At the r²SCAN+rVV10 level, Gd-doped m-ZrO2 (P21/c), 6.25 cat% Gd, with 1.56% compensating O vacancies (coherent with the (001) plane of the polar phase at +2% biaxial strain, in its own most stable orientation, one SQS supercell (Zr30Gd2O63)) shows an ECN(Gd) of 6.8, a mean bond distance of Gd to its bonded neighbours of 2.299 Å, an ECN(Zr) of 6.6, a mean bond distance of Zr to its bonded neighbours of 2.138 Å, an ECN(O) of 3.4 and a mean bond distance of O to its bonded neighbours of 2.145 Å.